DFT results

compound & case & theory & remark & harmonic frequency ω [1/cm] \\
\hline
amorphous SiO2 surface with 4.1 OH groups per nm² & band of the antisymmetric Hf-O stretch of O bonded to C and Hf (mixed with the O-C stretch of CH3 bonded to O; one mode per cell) at the reacting site before the step O-H* + O-Hf(OMe)3* → (O)2Hf(OMe)2* + MeOH (earlier: Hf(OMe)4 monomer binds at O-H and loses OMe as MeOH), computational cell 1.5 nm² in area & GGA-PBEsol & such values missed their lab check in r2SCAN+rVV10; one small patch, and a learned potential made the glass; less sure, as it couples to atoms that were held & 494 \\